First-principles data

r2SCAN+rVV10 run on α-cristobalite SiO2(101) with 4.9 single silanols per nm², band of the antisymmetric Al-O stretch of OH bonded to Al (one mode per cell) at the reacting site before the step Al-O-H* + HfCl4 → Al-O-HfCl3* + HCl (earlier: AlMe3 monomer binds at O-H and loses Me as CH4, then H2O replaces the grafted group's Me with OH, releasing CH4 (twice)), 1.6 nm² cell (remark: not checked against measurements) finished: infrared intensity (per cell, field normal to the surface) = 3.4 km/mol